1. AlSc3N4 in #187: DFT-LDA hole effective mass m_h* harmonically averaged over directions 0.373 m_e
2. SrO2 (strontium dioxide) in #139, with the lattice vectors of BaO2: DFT (PBEsol) (remark: doubtful) hole effective mass m_h* harmonically averaged over directions 2.278 m_e
3. Ga2AlScN4 in #6: DFT (PBEsol) hole effective mass m_h* harmonically averaged over directions 1.374 m_e
4. Al2GaB3N6 in #8: DFT (PBEsol) hole effective mass m_h* harmonically averaged over directions 0.798 m_e
5. Zn3Te2S in Cmc21: DFT (PBEsol) hole effective mass m_h* harmonically averaged over directions 0.310 m_e
6. LuSi2NbO8 in I-4m2: DFT (PBEsol) (remark: doubtful) hole effective mass m_h* harmonically averaged over directions 2.283 m_e
7. Pb2ZrTiO6 (lead zirconate titanate 50/50) in #25, under biaxial strain of +2.4% in the (010) plane, other dimensions fixed: r2SCAN+rVV10 (remark: doubtful) hole effective mass m_h* harmonically averaged over directions 0.631 m_e
8. Pb3ZrHf2O9 in Cmm2: mBJ hole effective mass m_h* harmonically averaged over directions 0.737 m_e